Simulation summary

With RPBE//r2SCAN+rVV10, we obtain for the reaction Bi (second layer) + Ge (top layer) → Bi (top layer) + Ge (second layer) (direct exchange between the top two layers; the two bonded atoms swap places directly, with no adatom or vacancy to help) on clean Si(001)-2x1, Ge top layer (2.36 nm² cell) (remark: not checked against measurements) a reaction energy ΔE of -1.02 eV.
With r2SCAN ΔSCF, we obtain for the P_{Si}-B_{Si} complex in 4H-SiC in No. 186 (4H polytype, charge 0, on the Si site with 4 C at 1.89 to 1.90 Å and the Si site with 4 C at 1.88 to 1.89 Å, atom: B with 4 C at 1.74 to 1.84 Å, part of the defect) (remark: such values missed their lab check, which had only other elements) a B 1s binding energy minus that of boron substituting for silicon in charge state -1 of 0.51 eV, an initial-state contribution to the B 1s core-level shift relative to substitutional B on the Si site in charge state -1 of 0.50 eV and a core-hole screening contribution to the B 1s binding-energy shift with respect to substitutional B_Si with charge -1 of 0.01 eV.